We ran DFT-HSE06 on a neutral Ta-on-Nb antisite defect (Ta<sub>Nb</sub>) (site 2 of 2) in VTaNbC<sub>3</sub> [#156] (48 atoms per supercell, pure elements as reference) (remark: doubtful: it includes the strain energy of another functional's geometry) and found that its formation energy is -0.14 eV.
We ran DFT-PBEsol on a neutral vacant Pd site (Va<sub>Pd</sub>) in Ca<sub>2</sub>Pd<sub>3</sub>Ag [#194] (36 atoms per supercell, pure elements as reference) and found that its formation energy is 1.86 eV.